Calculated properties

crystal & space group & theory & remark & result \\
\hline
AlGa$_9$In$_2$Se$_{12}$ & P31m & LDA & - & hole effective mass (harmonic mean over directions) 0.185 m0 \\
SnCSi22 & P1 & LDA & doubtful: it relaxed to a cell whose proportions differ from the given one's by over 8% & hole effective mass (harmonic mean over directions) 0.255 m0; mixing enthalpy with respect to C2 SnSi$_{11}$ and C2 CSi$_{11}$ 9.691 meV per atom \\
Ga$_3$S$_2$Se & C2/m & vdW-DF-cx & - & hole effective mass (harmonic mean over directions) 0.323 m0 \\
AgCdAsS3 & Cc & r²SCAN & - & hole effective mass (harmonic mean over directions) 1.130 m0 \\